DFT results

With HSE06 on r²SCAN geometries, we obtain for an O atom (neighbours In at 2.04 Å (which has 5 O), In at 2.06 Å (4 O), In at 2.14 Å (4 O); 2.99 Å from the defect) at interstitial H (charge -1; as H on metal; nearest metals In at 1.7 Å, In at 3.0 Å, Ga at 3.2 Å, In at 3.3 Å and Zn at 3.6 Å) in low-density a-InGaZnO4 model with ρ = 4.75 g·cm⁻³ (remark: such values missed their lab check; a learned potential made the glass; usually not the lowest form at this charge) a NQCC C_Q for ¹⁷O of 5.96 MHz and a quadrupole asymmetry parameter η of 0.24.